{"formula": "amorphous InGaZnO₄ quenched at 270 K/ps", "case": "Zn atom (neighbours O at 1.93, 2.01 and 2.02 Å; H at 1.65 Å; nearest metal Zn at 2.98 Å; 1.65 Å from the defect) at an O vacancy holding one H (charge +1; as H on metal; the missing O was bonded to 1 In and 2 Zn; nearest metals Zn at 1.8 Å, In at 2.2 Å, Zn at 2.3 Å, In at 2.8 Å and Ga at 3.1 Å)", "xc": "DFT-r2SCAN", "remark": "not checked against measurements; a learned potential made the glass; includes a lasting rearrangement of the glass; without the cell's charged background, about 0.2 eV higher per unit of positive charge; with the core hole its sign may differ", "initial-state ΔBE(Zn 1s) vs. the Zn mean in the defect-free film [eV]": 0.64, "defect-induced initial-state shift in the Zn 1s binding energy of the same atom [eV]": 0.31}